Computed values

formula; symmetry; system; theory; remark; result
β-Ga2O3; -; Ge–C defect pair (Ge_Ga–C_O), charge 0, spin 1/2, on the Ga site with 4 O at a mean 1.84 Å and the O site with 3 Ga at a mean 1.87 Å, about C1 symmetry, nucleus: O with 3 Ga at 1.85 to 1.94 Å, 2.75 Å from the atom with the most spin; r2SCAN on HSE06 geometries; in a test radical the isotropic part was over 25% off the all-electron value; "¹⁷O hyperfine coupling (Axx + Ayy + Azz)/3 -31.0 MHz; anisotropic ¹⁷O hyperfine coupling constant b (A∥ = a + 2b) -8.32 MHz"
HfO4Si; I41/amd, #141; vacancy–La defect pair (V_O–La_Hf), charge +2, spin 1/2, about C1 symmetry, nucleus: O with 1 Si at 1.64 Å and 2 Hf at 2.11 to 2.26 Å, 2.68 Å from the atom with the most spin; PBEsol on HSE06 geometries; the defect's images may have set the spin's place; "¹⁷O hyperfine coupling (Axx + Ayy + Azz)/3 -4.39 MHz; anisotropic ¹⁷O hyperfine coupling constant b (A∥ = a + 2b) -2.68 MHz; ¹⁷O quadrupolar coupling constant CQ 3.06 MHz; Voronoi spin population of the atom 0.015 electrons"
ordered Hf0.5Zr0.5O2; Pc, #7; Hf-site Cr, polar orthorhombic phase, Hf and Zr in alternate (001) planes, charge -2, spin 2, about C1 symmetry, nucleus: O with 1 Hf at 2.01 Å, 1 Cr at 2.09 Å and 1 Zr at 2.11 Å, 2.09 Å from the atom with the most spin; PBEsol on HSE06 geometries; -; "¹⁷O hyperfine coupling (Axx + Ayy + Azz)/3 1.59 MHz; anisotropic ¹⁷O hyperfine coupling constant b (A∥ = a + 2b) 0.65 MHz; ¹⁷O quadrupolar coupling constant CQ 1.64 MHz; Voronoi spin population of the atom 0.026 electrons"
rutile O2Sn; -; Sn-site Co, charge +1, spin 1, about C2v symmetry, nucleus: O with 1 Co at 1.91 Å and 2 Sn at 2.09 to 2.11 Å, 1.91 Å from the atom with the most spin, mean of 4 alike; DD-PBE0 on HSE06 geometries; the ground state is unsure; "¹⁷O hyperfine coupling (Axx + Ayy + Azz)/3 -3.75 MHz; anisotropic ¹⁷O hyperfine coupling constant b (A∥ = a + 2b) -7.18 MHz; ¹⁷O quadrupolar coupling constant CQ 7.09 MHz; Voronoi spin population of the atom 0.027 electrons"